First-principles data

GGA-PBEsol gives In2Fe2CSe (space group P4mm) an average volume per atom of 17.3 Å3/atom. revPBE predicts that RuCo2NiSi8 (space group C2/m) ((010) plane strained biaxially by +0.5%) (remark: doubtful: the average over energy may be far from the value at the Fermi level itself, and can even change the other way) has a near-Fermi-level density of states (DOS, window half-width ≈ 0.4 eV) of 0.393 states/eV per atom. PET-OMAD-S+D3(BJ) (machine-learned potential) predicts that In2NI (space group R3m) has an enthalpy of formation of 0.02 eV/atom. r²SCAN predicts that a 2D form of SnHfS2Se2 has an ionisation energy of 6.26 eV. GGA-PBE gives D022 TaPd3 (space group I4/mmm) a near-Fermi-level density of states (DOS, window half-width ≈ 0.2 eV) of 0.354 states/eV per atom and a mean magnitude of the group velocity on the Fermi surface of 5.358 10⁵ m/s. DFT-LDA predicts that SiH (space group P-3m1) (remark: doubtful) has an electron effective mass of 0.19 mₑ. GGA-PBE predicts that ordered Ge0.1Si0.9 (space group I-4) (in the SnSi9 lattice) (remark: doubtful) has an electron effective mass of 0.27 mₑ. GGA-PBE predicts that La2FeAlO6 (space group P4/mmm) has a total magnetic moment per atom of 0.23 μB/atom.